Within r2SCAN+D3(BJ), ordered MoS0.5Se1.5 (space group Pmn2_1) (under biaxial strain of -0.8% in the (001) plane) is found to have a maximum distance from S to its first-shell neighbors of 2.401 Å and a strain perpendicular to the (001) plane of 0.385 %.

Within AM05, SrAlSn (space group P-6m2) is found to have a DOS within ~0.2 eV of E_F of 0.381 states/eV per atom and an average electron speed at the Fermi level of 6.574 10⁵ m/s.